Computed values

crystal & theory & remark & E$_a$ from the adsorbed reactant [eV] & apparent activation barrier, referenced to the gas-phase reactant [eV] \\
\hline
the reaction CH3CHNCH3* → CH3CNCH3* + H* on Co/Si-terminated CoSi2(110) & optB88-vdW//rev-vdW-DF2 & the same calculation in rev-vdW-DF2 missed its lab check & 0.38 & -1.36 \\
the reaction AlBr2Cl* → AlBr2* + Cl* on Al-terminated D023-ZrAl3(110) & optB88-vdW//rev-vdW-DF2 & the same calculation in rev-vdW-DF2 missed its lab check & 0.11 & -2.19 \\